DFT results

- C$_{24}$H$_{28}$B$_2$CaN$_{16}$O$_2$ (space group P-1): r2SCAN+rVV10 shifted to the HSE06 gap RI at 589 nm (vibration direction 40° from b) 1.68, refractive index n at 50° from [100] (λ = 589 nm) 1.69, refractive index at 35° from [001] at a wavelength of 589 nm 1.73
- UGa$_{2}$Br$_{8}$ (space group C2/m, No. 12): r2SCAN+rVV10 shifted to the HSE06 gap real part of the refractive index for E ∥ b at 589 nm 1.89, refractive index at 14° from [001] at a wavelength of 589 nm 2.02, refractive index n at 53° from [100] (λ = 589 nm) 2.05
- Eu$_4$B$_4$O$_{11}$F$_2$ (space group C2/c): r2SCAN shifted to the HSE06 gap refractive index n at 21° from [100] (λ = 589 nm) 2.02, refractive index at 20° from [001] at a wavelength of 589 nm 2.16, real part of the refractive index for E ∥ b at 589 nm 2.16
- ZrSe$_2$S (space group P2$_1$/m): r2SCAN+rVV10 shifted to the HSE06 gap principal refractive index at 589 nm (axis nearly normal to the ab plane) 3.10, real part of the refractive index for E ∥ b at 589 nm 3.39, refractive index n at 7° from [100] (λ = 589 nm) 3.65
- holmium beryllium arsenide (HoBe$_3$As$_3$) (space group R-3): r2SCAN shifted to the HSE06 gap ordinary refractive index at 589 nm 4.07, refractive index along the c axis at 589 nm 4.73
- C$_{10}$H$_{13}$BrN$_2$O$_4$ (space group P2$_1$): r2SCAN+rVV10 shifted to the HSE06 gap refractive index n at 32° from [100] (λ = 589 nm) 1.67, real part of the refractive index for E ∥ b at 589 nm 1.72, refractive index at 25° from [001] at a wavelength of 589 nm 1.94
- thallium indium chloride (TlInCl$_2$) (space group Amm2): r2SCAN+rVV10 shifted to the HSE06 gap refractive index along the a axis at 589 nm 2.72, real part of the refractive index for E ∥ b at 589 nm 2.47, refractive index along the c axis at 589 nm 2.62
- AlGeO$_3$ (space group P-31m): r2SCAN shifted to the HSE06 gap ordinary refractive index at 589 nm 1.79, refractive index along the c axis at 589 nm 1.85